Sb₅Te₄ (P3̄m1, no. 164) / r2SCAN+rVV10 / E_f: -0.04 eV per atom
InGaF6 (Fm-3m) / HSEsol / E_f: -2.74 eV per atom
MgGe₄S₂ (P2/m, no. 10) / HSE06+D3 / calculated minimum direct energy gap: 0.87 eV / calculated density: 4.03 g/cm^3 / formation energy ΔEcp relative to the most competing phases: 124 meV/atom
Ca₃MgGeN₄ (Pnna, no. 52) / r2SCAN / elastic shear modulus: 53 GPa / Young's modulus: 132 GPa